HSE06 hybrid DFT run on AgAlSiS4 (C2) finished: formation energy from the elements = -0.76 eV/atom
optB88-vdW run on Al2PoTe2 (Imm2) finished: formation energy from the elements = -0.43 eV/atom
DFT (PBEsol) run on HfTiNbGe (P4mm) finished: formation energy from the elements = -0.40 eV/atom
r2SCAN meta-GGA run on ZrGeSi2O8 (Pm) finished: formation energy from the elements = -2.72 eV/atom
HSE06 hybrid DFT run on CaLaMg (I4mm) (remark: doubtful: it includes the strain energy of another functional's geometry) finished: formation energy from the elements = -0.03 eV/atom
DFT (PBEsol) run on AlGa (Pm-3m) finished: formation energy from the elements = 0.07 eV/atom
rev-vdW-DF2 run on NbTiMoS6 (P3m1) finished: formation energy from the elements = -1.25 eV/atom
WC run on Ag2HgSnSTe3 (Cc) (remark: doubtful: it includes the strain energy of another functional's geometry) finished: formation energy from the elements = -0.09 eV/atom
RPA@r2SCAN run on AuPd4 (I4/mmm) finished: formation energy from the elements = -0.02 eV/atom
HSE06+D3(BJ) run on ZrTi2Se6 (P-31m) (remark: doubtful: it includes the strain energy of another functional's geometry) finished: formation energy from the elements = -1.34 eV/atom
PET-OMat-S (machine-learned potential) run on Pd5Ag2Te (I4mm) finished: formation energy from the elements = -0.15 eV/atom
MACE-MPA-0 (machine-learned potential) run on AgCu8 (I4/mmm) finished: formation energy from the elements = 0.04 eV/atom
DFT-LDA run on Sc3SnN2 (P63/mmc) finished: formation energy from the elements = -2.04 eV/atom
HSE06 hybrid DFT run on SrSnS3 (Pm-3m) finished: formation energy from the elements = -0.85 eV/atom
DFT (PBEsol) run on PdCoAu6 (I4/mmm) finished: formation energy from the elements = 0.06 eV/atom
r2SCAN meta-GGA run on Au3SiTe4 (I-42m) (remark: doubtful: it includes the strain energy of another functional's geometry) finished: formation energy from the elements = -0.05 eV/atom